DFT results

Within DFT-r2SCAN, NiPtZnAl [P4mm] is found to have an average Ni Bader charge of -1.09 e, an average Pt Bader charge of -1.40 e, an average Zn Bader charge of 0.42 e and an average Al Bader charge of 2.07 e.
SrAg5In [I-4m2] was studied in DFT-r2SCAN, where its elastic constant C<sub>11</sub> equals 101 GPa, its elastic constant C<sub>12</sub> equals 61.3 GPa, its elastic constant C<sub>13</sub> equals 47.2 GPa, its elastic constant C<sub>33</sub> equals 128 GPa, its elastic constant C<sub>44</sub> equals 14.8 GPa and its elastic constant C<sub>66</sub> equals 26.1 GPa.
TaNiRhPt [I-4m2] was studied in DFT-r2SCAN, where its ρ × λ (worst axis) equals 12.6 ×10⁻¹⁶ Ω m².
Nb<sub>4</sub>GeC<sub>2</sub> [Cmcm] was studied in DFT-r2SCAN, where its bandwidth of hyperbolic dispersion equals 0.00 eV and its interband ε<sub>2</sub> averaged over 800–2500 nm equals 47.
Within r²SCAN+rVV10, C<sub>8</sub>H<sub>16</sub>FeN<sub>4</sub>Na<sub>2</sub>O<sub>4</sub>S<sub>2</sub> [P2<sub>1</sub>/c] is found to have an elastic constant C<sub>46</sub> of -0.9 GPa.
Within r²SCAN+rVV10, C<sub>6</sub>H<sub>8</sub>N<sub>4</sub>O<sub>6</sub>S<sub>2</sub> [C2/c] is found to have a N 2p orbital occupancy per atom of 3.4, a normalized first moment of the occupied N 2p projected density of states about the VBM of -6.69 eV, a S 3p orbital occupancy per atom of 1.8 and a normalized first moment of the occupied S 3p projected density of states about the VBM of -6.73 eV.
Within DFT-r2SCAN, Hf<sub>2</sub>NiPdCu<sub>2</sub>Ga<sub>2</sub> [P-4m2] is found to have a L* (CIELAB colour) of 73, a CIELAB a* of 2, a b* value of 5 and a CIELAB chroma C* of 5.
Hf<sub>5</sub>MoZn<sub>4</sub> [P4/mmm] was studied in DFT-r2SCAN, where its electronic density of states at the Fermi level N(E<sub>F</sub>) equals 0.43 per eV per atom.
Within DFT-r2SCAN, Sc<sub>2</sub>B<sub>3</sub>C<sub>2</sub> [Cmmm] is found to have a Sc 3d orbital occupancy per atom of 1.8, a DOS-weighted average of E − E<sub>F</sub> over occupied Sc 3d states of -3.08 eV, a B 2p orbital occupancy per atom of 2.5, a DOS-weighted average of E − E<sub>F</sub> over occupied B 2p states of -5.42 eV, a C 2p orbital occupancy per atom of 3.5 and a DOS-weighted average of E − E<sub>F</sub> over occupied C 2p states of -4.93 eV.
LaCoRhSi<sub>2</sub> [I-4m2] was studied in DFT-r2SCAN, where its E<sub>f</sub> equals -0.9 eV per atom.
Co<sub>3</sub>Si [Fm-3m] was studied in DFT-r2SCAN, where its minimum Co–Co interatomic distance equals 2.40 Å and its distance between the nearest cobalt and silicon atoms equals 2.40 Å.
La<sub>3</sub>Pd<sub>2</sub>Ag<sub>9</sub> [Immm] was studied in DFT-r2SCAN, where its electric field gradient (EFG) V<sub>zz</sub> at palladium nuclei equals 5.89 ×10²¹ V/m², its palladium electric field gradient (EFG) asymmetry parameter equals 0.85, its Pd quadrupolar coupling magnitude equals 94.0 MHz and its position of the highest-frequency peak in the palladium NQR spectrum equals 25.5 MHz.
Ba3Si23 [Pm-3n] was studied in DFT-r2SCAN, where its bulk elastic modulus equals 84 GPa.
Within r²SCAN+rVV10, PdC<sub>6</sub>N<sub>2</sub>H<sub>18</sub>Cl<sub>2</sub> [C2/m] is found to have a C 2p orbital occupancy per atom of 3.1, a normalized first moment of the occupied C 2p projected density of states about the VBM of -4.76 eV, a Cl 3p orbital occupancy per atom of 5.5 and a normalized first moment of the occupied Cl 3p projected density of states about the VBM of -2.07 eV.
YbNbF<sub>7</sub> [P2<sub>1</sub>/m] was studied in DFT-r2SCAN, where its absolute local spin moment on Yb including SOC equals 0.47 μB and its absolute local spin moment on Nb including SOC equals 0.28 μB.
PbAc<sub>2</sub>CoO<sub>6</sub> [P2<sub>1</sub>/c] was studied in r²SCAN+U, where its hole effective mass perpendicular to the ab plane equals 0.78 m₀, its hole effective mass along the b axis equals 1.4 m₀ and its a-axis hole effective mass equals 1.5 m₀.
Ni<sub>15</sub>IrZn<sub>4</sub> [P4/mmm] was studied in DFT-r2SCAN, where its magnetic moment per atom equals 0.4 μ_B/atom.
RbGd2F7 [Cmmm] was studied in DFT-r2SCAN, where its convex hull distance ΔE<sub>hull</sub> equals 47 meV/atom, its cohesive energy equals 5.59 eV per atom and its calculated density equals 4.88 g/cm^3.
Within DFT-r2SCAN, Ta<sub>3</sub>Ni<sub>20</sub>B<sub>6</sub> [Fm-3m] is found to have an electric field gradient (EFG) V<sub>zz</sub> at boron nuclei of 0.28 ×10²¹ V/m², a boron electric field gradient (EFG) asymmetry parameter of 0.00, a B quadrupolar coupling magnitude of 0.274 MHz and a position of the highest-frequency peak in the boron NQR spectrum of 0.137 MHz.
Within DFT-r2SCAN, SrNiBN [P4/nmm] is found to have an average Sr Bader charge of 1.47 e, an average Ni Bader charge of -0.11 e, an average B Bader charge of 0.70 e and an average N Bader charge of -2.05 e.
TlCoPuS<sub>3</sub> [P2<sub>1</sub>/m] was studied in DFT-r2SCAN, where its average Bader volume per Tl atom equals 30.7 Å3, its average Bader volume per Co atom equals 12.5 Å3, its average Bader volume per Pu atom equals 19.6 Å3 and its average Bader volume per S atom equals 28.2 Å3.
RuAg₂Cl₆ [P-1, No. 2] was studied in DFT-HSE06, where its calculated bandgap energy equals 1.4 eV.
Within DFT-r2SCAN, PdK₂RbF₅ [P4/mbm, No. 127] is found to have a dE_g/dP of 17.5 meV/GPa, a calculated slope of E<sub>g</sub> versus the natural logarithm of volume of -0.54 eV, a calculated direct-gap volume deformation potential a<sub>V</sub> of -0.58 eV and a bulk modulus of 30.9 GPa.
Ag<sub>3</sub>GeF<sub>8</sub> [C222] was studied in DFT-r2SCAN, where its E<sub>f</sub> equals -1.8 eV per atom.